Simulation summary

formula, space group, theory, remark, top optical phonon [cm⁻¹]
SrTi2ZrO6, P4/mmm, SevenNet-0 (machine-learned potential), without LO-TO splitting, 737
orthorhombic SrHfSe₃, Amm2, PET-MAD-S 1.6 (machine-learned potential), without LO-TO splitting, 217
rhombohedral Zr₄Ru₂NiGa, R3̄m, SevenNet-0 (machine-learned potential), without LO-TO splitting, 170
Fe4MnPd2Ni, P4/mmm, MACE-MPA-0 (machine-learned potential), without LO-TO splitting, 218